Simulation summary

* clean Mo(110) surface, O atom (bonded to C; one of 3 alike) of intact adsorbed Mo(CO)6, coverage 0.89 per nm²: r²SCAN on r²SCAN+rVV10 geometries (remark: partly dissociated, with a bond stretched by over 18%; a charge-transfer final state, so the main line may lie higher) Bader charge of O (with the core hole, counting its charge) -0.72 e, adsorbate's gain of Bader electrons with the core hole (which overstates the charge transfer) 0.86
* N on O's site in amorphous In-Ga oxide (In:Ga = 1:2), at an O site originally bonded to Ga at 1.90 Å, Ga at 1.90 Å, Ga at 1.97 Å, In at 2.54 Å: DD-PBE0 (remark: a learned potential made the glass; not checked against measurements, and a related check on crystals missed; a single hole may be bound too weakly; one site in one model) effective correlation energy U -0.85 eV
* hexagonal wurtzite AlN with a cation-site Hf fraction of 2.08% and an anion-site C fraction of 2.08%, stress-free, one quasi-random Al47HfCN47 cell: DFT (LDA) (remark: the same calculation in r2SCAN+rVV10 missed its lab check) optical permittivity perpendicular to c 4.58, optical permittivity along c 4.85
* amorphous InGaZnO4 with 6.9 OH per nm², reaction O-Ti(NMe2)3* + H2O → O-Ti(NMe2)2(OH)* + HNMe2 (co-reactant's ligand exchange; following O-H* + Ti(NMe2)4 → O-Ti(NMe2)3* + HNMe2; the grafted Ti is bonded to two O of the surface), 1.16 nm² cell: HSE06-D3(BJ)//r²SCAN+rVV10 (remark: r2SCAN+rVV10 missed its lab check on barriers; a higher saddle may lie on the way; one patch of a glass that a learned potential made) activation barrier (from the adsorbed state) 0.83 eV, transition-state energy (relative to the separated reactants) -0.14 eV, reverse barrier (from an intermediate) 0.66 eV, overall barrier (largest rise from any state to a later one, desorption included) 1.01 eV
* reaction in water of the H2F3⁻ anion with the silicon nitride model compound Si(NHSiH3)2(OH)-NHSiH3 to break the Si–N bond, 3 further explicit waters, etchant at 1 mol/L, associative path: LC-ωPBE-D3(BJ)/SMD//B3LYP-D4 (remark: this method missed its lab check) Gibbs energy of the reactant complex relative to the separated reactants (25 °C) 22.3 kJ/mol, Gibbs energy of the first transition state relative to the separated reactants (Si-F forms, 25 °C) 46.6 kJ/mol, Gibbs energy of the intermediate relative to the separated reactants (adduct, 25 °C) 12.7 kJ/mol, Gibbs energy of the product complex relative to the separated reactants (25 °C) -32.6 kJ/mol
* CNH* → CN* + H* on the Si/Ti-terminated C54-TiSi2(131) surface (lattice parameters a < b < c): rev-vdW-DF2 (remark: this method missed its lab check) activation barrier from the adsorbed reactant 1.04 eV
* a free-standing (101) film of 6 cation layers cut from anatase (I41/amd) TiO2, bare: HSE06 on r²SCAN+rVV10 geometries (remark: this method missed its lab check; the k-mesh can miss a band edge) ionisation energy (from the bulk band edge, mean of both faces) 8.47 eV
* W3Ni2N [P4_132, no. 213], r2SCAN structure: LAK + Boltzmann transport with a constant mean free path (remark: not checked against measurements) transverse orbital magnetoresistance Δρ/ρ (averaged over three axes, with field times mean free path at 100 T nm) 2.3 %, transverse orbital magnetoresistance Δρ/ρ (averaged over three axes, with field times mean free path at 1000 T nm) 68 %, longitudinal orbital magnetoresistance Δρ/ρ (averaged over three axes, with field times mean free path at 100 T nm) 1.4 %, longitudinal orbital magnetoresistance Δρ/ρ (averaged over three axes, with field times mean free path at 1000 T nm) 23 %
* C segregated at the Σ7 (21-30)[0001] symmetric tilt grain boundary in hcp Ru, one solute atom per 0.61 nm²: DFT-r2SCAN (remark: not checked against measurements; the host has moments that may be an artifact) free-surface segregation energy from an interstitial site in bulk Ru (negative if bound) (solute left where the cleavage finds it) -1.30 eV
* substitutional F at the O site in a-InGaZnO with In:Ga:Zn = 5:1:3, charge -1, as a fluoride ion, with two electrons trapped near it, with F bonded to Zn at 2.19 Å, Zn at 2.20 Å, In at 2.25 Å, In at 2.42 Å: DFT-r2SCAN (remark: a learned potential made the glass; in a larger cell the conduction band may take its electrons) highest harmonic wavenumber of the defect's atoms, with the host held 278 cm-1, Bader charge of that F -0.81 e
* the gas-phase abstraction ScBr3 + H → ScBr2 + HBr: transition-state theory with Eckart tunneling on PW6B95-D3(BJ)//ωB97X-D3(BJ) (remark: not checked against measurements; in ωB97M-V at 300 °C it's limited by the products' separation, so only an upper bound; overstated, as the saddle lies below the reactants) log10 of the rate constant in cm³ molecule⁻¹ s⁻¹ (100 °C, high-pressure limit) -16.2, log10 of the rate constant in cm³ molecule⁻¹ s⁻¹ (200 °C, high-pressure limit) -14.4, log10 of the rate constant in cm³ molecule⁻¹ s⁻¹ (300 °C, high-pressure limit) -13.2, log10 of the rate constant in cm³ molecule⁻¹ s⁻¹ (400 °C, high-pressure limit) -12.3
* AlN, antisite N on the Al sublattice (N_Al), charge -3, spin 1/2, about C1 symmetry, nucleus: N with 1 N at 1.34 Å and 2 Al at 1.79 to 1.97 Å, part of the defect and with the most spin: DD-PBE0 on HSE06 geometries isotropic ¹⁴N hyperfine coupling a 22.0 MHz, axial ¹⁴N hyperfine coupling b (A∥ = a + 2b) 23.5 MHz, quadrupole coupling eQVzz/h of ¹⁴N -4.46 MHz, net spin on the atom (in its Voronoi cell) 0.442 electrons
* gaseous GeH3(OSiMe3), name: (trimethylsiloxy)germane: ωB97X-D3(BJ) Hirshfeld charge on the Ge atom 0.39 e, Hirshfeld charge on each lone H on the central Ge -0.06 e, Hirshfeld charge on the trimethylsiloxo ligand -0.21 e
* gas-phase dissociative ionization e⁻ + Ti(SiH3)(OMe)3 → Ti(SiH3)(OMe)2 + OCH3⁺ (rearranged) + 2 e⁻: ωB97M-V//ωB97X-D3(BJ) (remark: not checked against measurements) thermochemical threshold energy at 0 K 11.36 eV
* ionizing electron–MoO(OH)2 collision in the gas phase that yields the MoO(OH) cation, a neutral OH fragment and 2 free electrons: r²SCAN-D4//ωB97X-D3(BJ) (remark: not checked against measurements; a ground state's spin is unsure) thermochemical threshold energy at 0 K 12.41 eV
* Ba-doped polar orthorhombic HfO2 (Pca2₁) with Ba on 3.12% of cation sites and charge-compensating vacancies on 1.56% of O sites, (001) film at 0% biaxial strain, one quasi-random Hf31BaO63 cell: DFT-r2SCAN (remark: not checked against measurements) lattice constant a 5.269 Å, lattice constant b 5.033 Å, lattice constant c 5.087 Å
* the reaction MoBr2* → MoBr* + Br* on Mo/N-terminated β-Mo2N(001): r²SCAN+rVV10//rev-vdW-DF2 (remark: this method puts whole depositions too far uphill) reaction energy (each species adsorbed separately) 0.17 eV
* gas-phase abstraction Co(tmeda)Cl2 + CH3 → Co(CH3N(CH3)CH2CHN(CH3)CH3)Cl2 + CH4, tmeda: tetramethylethylenediamine: ωB97X-D3(BJ) C-H distance (reacting bond in the first reactant) 1.11 Å, C-H Mayer bond order (reacting bond in the first reactant) 0.93, Hirshfeld charge on the Co in the first reactant 0.26 e, Hirshfeld charge on the C at the reaction site in the first reactant -0.02 e
* the reaction IrO* → Ir* + O* on Ir(111) precovered with 7.8 O per nm², 1.03 nm² cell: harmonic transition-state theory on rev-vdW-DF2 (remark: this method missed its lab check on clean surfaces' barriers; may be too fast, as any rise to the separated fragments isn't counted) log10 of the forward rate constant in s⁻¹ (200 °C) -13.3, log10 of the forward rate constant in s⁻¹ (300 °C) -8.8, log10 of the forward rate constant in s⁻¹ (400 °C) -5.6
* SrTiO3 in the perovskite structure with 1 vacant Ti site and 2 vacant O sites for every 8 formula units, lowest arrangement found, stress-free, space group P1, pseudocubic axes a ≤ b ≤ c, single domain at 0 K and fixed strain: r²SCAN+rVV10 with PBEsol's Born charges and ε∞ (remark: this method missed its lab check; the cell is polar, so this may be a frozen ferroelectric's response; omits the quantum motion that keeps real SrTiO3 non-polar) mean static permittivity 83.5, static permittivity along a 97.6, static permittivity along b 80.3, static permittivity along c 72.6
* bare Cu(111), reaction [C4H9S]* + TaCl5 → Cl* + [C4H9S]TaCl4 at a full inhibitor layer of butanethiol (bound by BuSH → C4H9S* + ½ H2; 6.1 per nm²), less one molecule per cell,, 1.48 nm² cell: rev-vdW-DF2//r²SCAN+rVV10 (remark: not checked against measurements; from a constrained structure, not a true saddle; the top may be a constrained point on the way into the layer) transition-state energy (relative to the separated reactants) 0.53 eV
* rutile-type TiO2 with 2 substitutional Al on the Ti sublattice and 1 vacancy on the O sublattice per 16-formula-unit cell, lowest arrangement found, (110) film strained 50% of the way to the lattice of IrO2, space group Cm: r²SCAN+rVV10 (remark: not checked against measurements; the rutile cell can't hold a distortion that may lower it; for one orientation of the dopants) strain energy relative to the stress-free cell 43.2 meV per formula unit, mean in-plane stress (positive if tensile) 5.7 GPa, strain imposed on the film's plane through the basal lattice constant (positive if tensile) -1.03 %, strain imposed on the film's plane through lattice constant c (positive if tensile) 3.74 %
* low-cristobalite SiO2(101) with 4.9 single silanol groups per square nanometre, reaction O-H* + Hf(OMe)4 → O-Hf(OMe)3* + MeOH (first ligand exchange), 1.63 nm² cell: r²SCAN+rVV10 (remark: this method missed its lab check on barriers) activation barrier (from the adsorbed state) 0.00 eV, transition-state energy (relative to the separated reactants) -1.50 eV, reverse barrier (from the adsorbed products) 0.58 eV, overall barrier (largest rise from any state to a later one, desorption included) 0.88 eV
* 4H-SiC, P at the Si position (P_Si), 4H polytype, charge +1, on the Si site with 4 C at 1.88 to 1.89 Å: DFT-r2SCAN (remark: such values missed their lab check; the frozen core may make Si's shifts 10 to 20% too large) initial-state Si 2p binding-energy shift from the perfect crystal (mean over 11 atoms 3.1 Å from the defect's centre) 0.48 eV